First-principles data

Crystal, Symmetry, System, Method, Result
metacinnabar (mercury sulfide), -, [001] axis strained uniaxially by -1%, BLYP, E_strained − E_unstrained 0.197 meV per atom; uniaxial stress σ (positive in tension) -0.204 GPa
ordered Rb0.8K0.2H, R-3m, (0001) in-plane biaxial strain of -3%, PET-OMat-S (machine-learned potential), E_strained − E_unstrained 4.066 meV per atom; mean biaxial stress (tension positive) -0.853 GPa